GdY3Ag4 (P4/mmm) by DFT-r2SCAN -> states at the Fermi level per eV per atom of its element (Gd 5d) 0.67, states at the Fermi level per eV per atom of its element (Gd 4f) 0.043, states at the Fermi level per eV per atom of its element (Y 4d) 0.79, states at the Fermi level per eV per atom of its element (Ag 4d) 0.054
RaHoAgS3 (C2/m) by r2SCAN+rVV10 shifted to the HSE06 gap -> refractive index at long wavelengths 2.42, electronic permittivity 5.83, refractive index at 589 nm 2.58, birefringence at long wavelengths 0.024, birefringence at 589 nm 0.081, onset of direct absorption at 1 per μm 2.67 eV
CsCaYI6 (P-31c) by r2SCAN+rVV10 -> quadrupole coupling size (I) 194 MHz, highest NQR line (I) 51.4 MHz
Ag8GeTe6 (Pmn21) by r2SCAN+rVV10 -> electron density of states mass 0.32 m_e, effective density of conduction states at 300 K 4.6e+18 per cm³, distance to the next conduction band 0.42 eV, hole mass 0.89 m_e, hole density of states mass 1.2 m_e, effective density of valence states at 300 K 3.5e+19 per cm³
Ba6Ru2ON6 (R-3) by DFT-r2SCAN -> bulk over shear modulus 2.02, longitudinal sound speed 4.07 km/s, transverse sound speed 2.22 km/s, mean sound speed 2.48 km/s, Debye temperature 265 K, minimum lattice thermal conductivity 0.61 W/(m K)
BaPdSi (P21/c) by DFT-r2SCAN -> states at the Fermi level 0.37 per eV per atom
Cs2O (P-3m1) by DFT-HSE06 -> calculated band gap 2.15 eV [observed: Cs2O (R-3m): band gap 2.0 eV (approximate)]
Tl2CeBiS4 (P2/m) by r2SCAN+rVV10 shifted to the HSE06 gap -> calculated onset above band gap 0.24 eV, onset of direct absorption at 10 per μm 3.54 eV, direct absorption at 589 nm 3.3 per μm, efficiency of an ideal solar cell 0.5 μm thick by direct absorption 20.8 %
Sm2NBr2Cl (C2/m) by r2SCAN+rVV10 -> electrons per atom (filled shells, Cl 3p) 5.4, band centre from the valence band top (filled shells, Cl 3p) -3.85 eV
SrCeAs2 (P63/mmc) by r2SCAN+rVV10 shifted to the HSE06 gap -> refractive index at 589 nm (across c) 4.26, refractive index at 589 nm (along c) 3.53
Sr2Sb2O5 (Pnma) by DFT-r2SCAN -> shear modulus 27.6 GPa, Young's modulus 69.7 GPa, Poisson ratio 0.26, density 5.02 g/cm³, hydrostatic bulk modulus 44.4 GPa, universal anisotropy index 0.86
Ca3Ga4Al7 (C2/m) by DFT-r2SCAN -> interband ε2 (3 eV) 20, interband ε2 (5 eV) 4.6
Sr3O2I2 (C2/m) by r2SCAN+rVV10 -> formation energy -2.55 eV per atom
InHf4N3 (P63/mmc) by DFT-r2SCAN -> field gradient Vzz (In) -21.3 ×10²¹ V/m², field gradient's asymmetry (In) 0.00, quadrupole coupling size (In) 398 MHz, highest NQR line (In) 66.3 MHz
Na2Pd(OH)6 (P-3) by r2SCAN+rVV10 -> electron density of states mass 4.9 m_e, effective density of conduction states at 300 K 2.8e+20 per cm³, distance to the next conduction band 0.02 eV, hole mass 4.0 m_e, hole density of states mass 6.7 m_e, effective density of valence states at 300 K 4.4e+20 per cm³
BaCoUS3 (Cmcm) by DFT-r2SCAN -> formation energy -1.70 eV per atom
SrCuMg(PO4)2 (P-1) by DFT-HSE06 -> calculated least direct gap 4.39 eV
PbCdAs2O7 (P-1) by DFT-r2SCAN -> nearest neighbours (As–O) 1.66 Å, nearest neighbours (Cd–O) 2.24 Å, nearest neighbours (Pb–O) 2.54 Å
K3TaO4 (I-42m) by r2SCAN shifted to the HSE06 gap -> onset of direct absorption at 1 per μm 5.75 eV, calculated onset above band gap 0.77 eV, onset of direct absorption at 10 per μm 7.13 eV, direct absorption at 589 nm 0.00 per μm, efficiency of an ideal solar cell 0.5 μm thick by direct absorption 0.0 %
AsO2 (P21/m) by r2SCAN+rVV10 shifted to the HSE06 gap -> refractive index at 589 nm (at 41° from c) 1.85, refractive index at 589 nm (at 43° from a) 1.92, refractive index at 589 nm (along b) 2.14
Hf2RhCu3 (P4mm) by DFT-r2SCAN -> plasma frequency 3.11 eV, rms Fermi velocity 3.92 ×10⁵ m/s, resistivity times mean free path 21.4 ×10⁻¹⁶ Ω m², lowest plasma frequency 1.28 eV, highest plasma frequency 3.70 eV, resistivity times mean free path along best axis 14.9 ×10⁻¹⁶ Ω m²
Cs2VBr4Cl2 (Fmmm) by r2SCAN+U+rVV10 shifted to the HSE06 gap -> refractive index at long wavelengths 2.02, electronic permittivity 4.09, refractive index at 589 nm 2.59, birefringence at long wavelengths 0.083, birefringence at 589 nm 0.453, onset of direct absorption at 1 per μm 2.05 eV
Cs2NaInCl6 (Fm-3m) by r2SCAN+rVV10 -> mean electron effective mass 0.48 electron masses
PdAu5In2 (Pbam) by DFT-r2SCAN -> elastic constant (C11) 159 GPa, elastic constant (C12) 116 GPa, elastic constant (C13) 130 GPa, elastic constant (C22) 158 GPa, elastic constant (C23) 129 GPa, elastic constant (C33) 149 GPa
RbCrGe2Cl8 (P-3) by r2SCAN+U+rVV10 shifted to the HSE06 gap -> refractive index at 589 nm (across c) 2.07, refractive index at 589 nm (along c) 2.01
BaSc(AsO4)2 (C2/m) by DFT-r2SCAN -> electrons per atom (filled shells, Ba 5p) 5.9, band centre from the valence band top (filled shells, Ba 5p) -10.19 eV, electrons per atom (filled shells, Sc 3d) 1.1, band centre from the valence band top (filled shells, Sc 3d) -3.00 eV, electrons per atom (filled shells, As 4s) 0.5, band centre from the valence band top (filled shells, As 4s) -7.99 eV
Mg4In3Bi2 (P-1) by r2SCAN+rVV10 -> mean Bader charge (Mg) 1.39 e, mean Bader charge (In) -0.81 e, mean Bader charge (Bi) -1.57 e
CsLiPm2S4 (Cmcm) by DFT-HSE06 (remark: 4f levels left out) -> calculated band gap 2.68 eV
Li2AgNpCl8 (P-1) by r2SCAN+U -> other spins edge below the valence band top 0.38 eV, other spins edge above the conduction band bottom 2.01 eV
La4OsBr4 (C2/c) by r2SCAN+rVV10 -> energy above hull 44 meV/atom, cohesive energy 4.96 eV/atom, density 6.00 g/cm³, formation energy with spin-orbit coupling -1.463 eV/atom
KScPuBr6 (P-31c) by r2SCAN+rVV10 -> electron mass (in the ab plane) 9.6 m_e, electron mass (along c) 27 m_e
Ag2TiTe3 (C2/m) by r2SCAN+rVV10 shifted to the HSE06 gap -> refractive index at 589 nm (along b) 3.16, refractive index at 589 nm (at 21° from c) 3.82, refractive index at 589 nm (at 20° from a) 4.44